Calculated properties

Within GGA-PBEsol, Fe2Gd2Mn (Immm, No. 71) (at 7.5 GPa) is found to have a longest distance from Gd to its first shell of neighbours of 3.223 Å and a change in volume of -5.893 %.
LaRhTe (F-43m, No. 216) (on the lattice of ScRhTe) was studied in WC, where its theoretical band gap equals 0.83 eV.